Fe5 Rh1 (space group Cmmm) by r²SCAN => wavelength (dip in reflectance) 430 nm, reflectance (dip in reflectance) 51 %